PET-OMat-S (machine-learned potential) gives TaPt (space group P4/nmm) ((100) plane strained biaxially by -1.5%) (remark: without LO-TO splitting) a maximum zone-center phonon frequency (no LO-TO splitting) of 186 1/cm.
DFT-r2SCAN predicts that CdHg₂Zn₂S₅ (space group I4̄m2) (with the lattice vectors of CdHg₂Zn₂Se₅) (remark: without LO-TO splitting) has a maximum zone-center phonon frequency (no LO-TO splitting) of 259 1/cm.
DFT-PBEsol gives MgZn₃Se₂Te₂ (space group P3m1) a lowest ω_opt(Γ) (< 0 if imaginary) of 32.00 1/cm, an average κL at 300 K of 6.271 W m-1 K-1, a phonon thermal conductivity perpendicular to the c-axis at 300 K of 6.974 W m-1 K-1 and an isotopically pure lattice thermal conductivity κ_pure at 300 K, averaged over x, y and z of 6.506 W m-1 K-1.
DFT-PBEsol gives Pb₂Sn₂HgS₅ (space group Cm) ((010) plane strained biaxially by +0.75%) a strain energy per atom of 0.911 meV/atom and a direction-averaged in-plane stress σip (positive for tension) of 0.780 GPa.
PET-MAD-S 1.6 (machine-learned potential) gives NaLiRaSnSe₄ (space group I4̄) a bulk elastic modulus of 29 GPa.
r²SCAN+SOC gives LuScN2 (space group C2/m) a heat of formation of -2.11 eV/atom.
DFT-HSE06 gives Cs2SnCl4Br2 (space group I4/mmm) (remark: without LO-TO splitting) a maximum zone-center phonon frequency (no LO-TO splitting) of 293 1/cm.
DFT-r2SCAN predicts that MgZn₃Se₃Te (space group P3m1) has an a-axis lattice constant of 4.134 angstrom, a c of 13.56 angstrom, a crystallographic density Dx of 4.841 g/cm³ and an average nearest-neighbor distance of 2.497 angstrom.
SevenNet-l3i5 (machine-learned potential) gives CsRbOsO2F4 (space group Cm) (+3% biaxial strain in the (001) plane, other dimensions held) a strain energy per atom of 4.469 meV/atom and a direction-averaged in-plane stress σip (positive for tension) of 1.141 GPa.
OFR2 predicts that SrNiGa₃ (space group I4mm) has an average DOS within approximately ±0.2 eV of the Fermi level of 0.480 states/eV per atom.
DFT-PBEsol predicts that MgB₂Se₄ (space group I4/m) has a hole effective mass mh* harmonically averaged over directions of 0.494 mₑ, a modulus of rigidity (Hill average) of 22.16 GPa, an E_Hill of 54.82 GPa, a C11 of 54.42 GPa, a C12 of 20.28 GPa and a C13 of 9.84 GPa.
r²SCAN+D3(BJ)-ATM predicts that Al2WO6 (space group P-31m) (-1.2% biaxial strain in the (0001) plane) has a strain energy per atom of 4.320 meV/atom and a direction-averaged in-plane stress σip (positive for tension) of -6.319 GPa.